PBEsol gives LiTi (P4/nmm) a density of states within about 0.2 eV of the Fermi level of 0.897 states/eV per atom, a mean Fermi velocity of 2.547 10⁵ m/s, a shear modulus (Hill average) of 16.35 GPa, a Young's modulus (Hill average) of 42.48 GPa, an elastic constant C11 of 101.3 GPa and an elastic constant C12 of 5.79 GPa. r2SCAN gives Co5Mo (Cmmm) a density of states within about 0.2 eV of the Fermi level of 0.925 states/eV per atom, a spin polarisation near the Fermi level of -32.91 % and a largest spin moment on one atom of 1.724 μB. MGGAC gives CeFeGe2 (Cmcm) (on the lattice of CeFeSi2) a density of states within about 0.2 eV of the Fermi level of 1.078 states/eV per atom. r²SCAN+rVV10+SOC gives TaSn2S6 (R-3) a density of states within about 0.2 eV of the Fermi level of 0.222 states/eV per atom. SCAN+rVV10 predicts that nickel monogermanide (NiGe) (P6_3/mmc) has a density of states within about 0.2 eV of the Fermi level of 0.445 states/eV per atom, a mean Fermi velocity of 7.188 10⁵ m/s and an energy relative to the P213 structure of -132.6 meV/atom. PBEsol gives Y4As3 (R-3m) (under an applied pressure of 4 GPa) a density of states within about 0.2 eV of the Fermi level of 0.350 states/eV per atom. BEEF-vdW gives AlV3N (Cmcm) a density of states within about 0.2 eV of the Fermi level of 0.877 states/eV per atom. r2SCAN gives Ni2Te (Cmcm) a density of states within about 0.2 eV of the Fermi level of 1.061 states/eV per atom.